Calculated properties

PBEsol run on NbMnCoGa, thin film exposing the (110) face, ~10 Å thick, outermost Co replaced by Rh finished: net magnetic moment μ = 0.23 μB per atom
PBEsol run on WMn2Ga [P4/mmm], (110) surface, 6.3 Å film finished: net magnetic moment μ = 0.65 μB per atom